Computed values

At the MACE-MPA-0 (machine-learned potential) level, ordered W$_{0.5}$Mo$_{0.5}$B$_2$ in P$\bar{6}$m2 shows an energy relative to the P$\bar{3}$m1 ordering with 14% unlike pairs of 7.286 meV/atom.